Simulation summary

H-LaBO3 in P21/m, (010) surface, 5.1 Å film
functional: PBE+D4
electron affinity: 2.94 eV

tantalum carbide Ta₈C₅ in R3̄m, neutral vacant tantalum site (3-fold site), Ta-rich case, periodic cell with 26 atoms
functional: r2SCAN
defect formation energy: 3.00 eV

titanium nitride TiN in I4/mmm, neutral vacant nitrogen site, biaxial ε∥ = +0.75% on (001), 54 atoms/cell
functional: r2SCAN
remark: doubtful
DOS near EF (about ±0.4 eV): 0.424 states/eV per atom

(001) alpha-cristobalite GeO₂ surface, thickness t = 9.1 Å
functional: revPBE
electron affinity: 5.47 eV

ThGe2 in Cmcm, (001) surface, 6.0 Å film
functional: r2SCAN
remark: doubtful
DOS near EF (about ±0.2 eV): 0.456 states/eV per atom

LiF in Fm-3m, (001) surface, 17.6 Å film
functional: LDA
γ_surf: 0.49 J m⁻²
experimental value: LiF (Fm-3m): surface energy = 0.34 J/m² (single crystal, solid-vapour)

ordered Ge₀.₅Sn₀.₅O₂ in Cmmm
functional: LDA
remark: doubtful: it includes the strain energy of another functional's geometry
enthalpy of formation: -2.03 eV/atom

GeSi₁₁ in P3m1, neutral germanium self-interstitial, Si-rich case, periodic cell with 36 atoms
functional: WC
remark: doubtful: it includes the strain energy of another functional's geometry
defect formation energy: 2.54 eV

intermetallic Ta₂AgAl₅ in P4/mmm, platinum-on-silver substitution, substituted fraction x = 1/4
functional: revPBE
remark: doubtful: it includes the strain energy of another functional's geometry
substitution energy: -2.13 eV

tin platinum sulfide SnPtS₄ in C2/m
functional: PBE+D3(BJ)
atomic volume: 20.4 A^3/atom

WMoSe3Te, sheet
functional: HSE03
remark: doubtful
VBM depth below vacuum: 5.56 eV

MoVTiHfO₈ in P2
functional: PBE
DOS near EF (about ±0.4 eV): 0.450 states/eV per atom
spin polarization near the Fermi level: 79.81 %
largest atomic spin magnetic moment: 1.486 μ_B

vanadium molybdenum oxide VMoO₂ in P3̄m1
functional: PBE
remark: doubtful
DOS near EF (about ±0.4 eV): 0.618 states/eV per atom

ZrHfSi₂Se₂ in Imma
functional: PET-OMAD-S+D3(BJ) (machine-learned potential)
atomic volume: 17.1 A^3/atom

tantalum rhodium sulfide TaRhS₄, 2D sheet
functional: RPBE
electron affinity: 5.33 eV

Ga2AlN2As in P3m1, C substituting for N (next to 4 Ga), 1 in 8
functional: PBE+D3(BJ)
remark: doubtful: it includes the strain energy of another functional's geometry
substitution energy: 1.02 eV